At the DFT (LDA) level, Sn2Ge5Si (R3m) (remark: doubtful) shows a density of states within about 0.4 eV of the Fermi level of 0.137 states/eV per atom. At the DFT-r2SCAN level, A15 PbNb3 shows a density of states within about 0.4 eV of the Fermi level of 1.109 states/eV per atom. According to DFT-r2SCAN, NbHfC2 (P3m1) has a density of states within about 0.4 eV of the Fermi level of 0.433 states/eV per atom. At the r²SCAN+SOC level, C(B) in CrB-type niobium monoboride (1 in 14) shows a density of states within about 0.4 eV of the Fermi level of 0.242 states/eV per atom. At the DFT-r2SCAN level, V(C)^0 (next to 4 Nb and 2 Ta) in NbTaC2 (Pmma) (32-atom cell) shows a density of states within about 0.4 eV of the Fermi level of 0.372 states/eV per atom. At the DFT-r2SCAN level, Bi(Zr) in TiZrHfN3 (P3m1) (1 in 4) shows a density of states within about 0.4 eV of the Fermi level of 0.335 states/eV per atom. According to PBE+D3(BJ), Cl(Se) (site 3 of 5) in W2Nb2S3Se5 (P3m1) (20% Cl) has a density of states within about 0.4 eV of the Fermi level of 0.224 states/eV per atom. At the DFT-r2SCAN level, a neutral Br-on-Cl antisite (site 1 of 2) in Ru2Cl3Br3 (Amm2) (32-atom cell) (remark: doubtful) shows a density of states within about 0.4 eV of the Fermi level of 0.571 states/eV per atom.